When Hf replacing Y (Hf$_\text{Y}$) in F3 Y1 (P6$_3$/m) is calculated with r2SCAN with HSE06 band edges, the (2-/3-) charge transition level below the CBM is 0.18 eV.
When O6 Pt2 Y1 (P$\bar{3}$1m) is calculated with HSE06, the max abs(m) in O atomic spheres is 0.37 μB and the max abs(m) in Pt atomic spheres is 0.18 μB.
We ran r²SCAN on Be2(BO3)F (R-3c) (at 300 K) and found that its grain-interior phonon thermal conductivity parallel to a at 100 nm grain size is 12 W m⁻¹ K⁻¹, its single-grain lattice thermal conductivity κ$_l$ (b axis, 100 nm grain) is 12 W m⁻¹ K⁻¹ and its single-grain lattice thermal conductivity κ$_l$ (c axis, 100 nm grain) is 11 W m⁻¹ K⁻¹.
We ran HSE06 with spin–orbit coupling on hole-type charge carriers in Ag1 Rh1 S2 (P2$_1$/m) and found that its 900 K Seebeck coefficient when doped to 1e+18 carriers per cubic centimeter is 802 uV/K, its 900 K Seebeck coefficient when doped to 1e+19 carriers per cubic centimeter is 607 uV/K, its 900 K Seebeck coefficient when doped to 1e+20 carriers per cubic centimeter is 409 uV/K and its 900 K Seebeck coefficient when doped to 1e+21 carriers per cubic centimeter is 213 uV/K.
We ran HSE06 with spin–orbit coupling on Ag4 Cd1 Ge2 S7 (Cc) and found that its intrinsic σ/τ at 900 K is 8.6e-05 ×10¹⁸ per Ω m s.
We ran r2SCAN shifted to the HSE06 gap on NaBeVS3 (Cmcm) and found that its direct absorption coefficient at 589 nm is 18 per μm.
When the 197Au Mössbauer spectrum of YNi3AuB (P6/mmm) is calculated with r²SCAN, the Au quadrupole splitting is -2.22 mm/s, the principal component of the electric field gradient at the gold site is -20.9 ×10²¹ V/m² and the EFG asymmetry parameter η at the Au site is 0.00.
When Y2ScIrGa3Ge2 (Amm2) is calculated with r²SCAN, the principal component of the electric field gradient at the iridium site is -5.08 ×10²¹ V/m², the EFG asymmetry parameter η at the Ir site is 0.84, the absolute value of the nuclear quadrupole coupling constant of iridium is 100 MHz and the frequency of the uppermost Ir NQR line is 55.6 MHz.
When Ca2 Ir1 Mg1 O6 (C2/m) is calculated with r2SCAN with spin–orbit coupling, the anisotropy constant K is 2.74 MJ/m³ and the magnetocrystalline anisotropy (MCA) is 2.0 meV per magnetic atom.
We ran r2SCAN with spin–orbit coupling on Ni3 Pt1 (Cmmm) and found that its magnetocrystalline anisotropy (MCA) is 0.26 meV per magnetic atom and its magnetocrystalline anisotropy field μ₀H_A is 9.8 T.
When V on Y's site in YVO4 (I41/amd) is calculated with HSE06, the (2+/+) charge transition level above the VBM is 0.98 eV, the (2+/+) charge transition level below the CBM is 3.59 eV, the (+/0) charge transition level above the VBM is 1.71 eV, the (+/0) charge transition level below the CBM is 2.86 eV, the (0/-) charge transition level above the VBM is 3.78 eV and the (0/-) charge transition level below the CBM is 0.79 eV.
When Li2TlCrF8 (Cmmm) is calculated with r2SCAN with spin–orbit coupling, the anisotropy constant K is 0.037 MJ/m³ and the magnetocrystalline anisotropy (MCA) is 0.032 meV per magnetic atom.
When Ag1 Al1 P2 S6 (C2) is calculated with r2SCAN+rVV10, the rms vibrational amplitude of silver along a single axis at T = 298 K is 0.190 Å, the rms vibrational amplitude of aluminum along a single axis at T = 298 K is 0.103 Å, the rms vibrational amplitude of phosphorus along a single axis at T = 298 K is 0.092 Å and the rms vibrational amplitude of sulfur along a single axis at T = 298 K is 0.106 Å.
When Ir2 Sr1 Ta2 (I4/mmm) is calculated with r²SCAN, the principal component of the electric field gradient at the iridium site is -26.3 ×10²¹ V/m², the EFG asymmetry parameter η at the Ir site is 0.00, the absolute value of the nuclear quadrupole coupling constant of iridium is 519 MHz and the frequency of the uppermost Ir NQR line is 259 MHz.
When Mn replacing Cu (Mn$_\text{Cu}$) in Cu1 Ga1 O3 S1 Sr2 (P4/nmm) (at the defect's most favorable μ limit) is calculated with r2SCAN with HSE06 band edges (remark: further charges may be stable), the formation energy at the VBM for charge state +1 is 1.04 eV.
When a defect pair of Hf replacing Al and a missing O atom (Hf$_\text{Al}$–v$_\text{O}$) in θ-Al$_2$O$_3$ is calculated with PBE0 (remark: at or just beyond a band edge in HSE06), the (-/3-) charge transition level above the VBM is 7.12 eV and the (-/3-) charge transition level below the CBM is 0.21 eV.